When a surface N atom (bonded to 2 H and Si, and to Hf of the adsorbate; donating 2 H bonds to N; 0.8 Å below the adsorbate-free surface's top heavy atom) beside intact adsorbed Hf(NMe2)4 on amorphous Si3N4 with 4.3 NH2 and 4.3 NH per nm² (coverage 0.86 per nm²) is calculated with r²SCAN+rVV10 (remark: one small patch, and a learned potential made the glass; the surface is metastable, as it has a lower form; a bond of the surface opens), the minimum N–H bond length is 1.02 angstrom, the d_max(N–H) is 1.05 angstrom, the nitrogen–silicon bond length is 1.76 angstrom, the nitrogen–hafnium bond distance to the adsorbate is 2.33 angstrom and the closest H···N contact among donated hydrogen bonds is 1.76 angstrom.
We ran r²SCAN+rVV10 on an N atom (bonded to 3 H, and to Ti of the surface) of intact adsorbed NH3 on TiSi2(001) (Strukturbericht C54, clean surface) (at a coverage of 0.64/nm²) (remark: the thin slab distorts; the surface is metastable, as it has a lower form) and found that its minimum N–H bond length is 1.01 angstrom, its d_max(N–H) is 1.02 angstrom, its N–Ti bond length to the surface is 2.24 angstrom and its height above the topmost non-hydrogen atom of the adsorbate-free surface is 2.3 angstrom.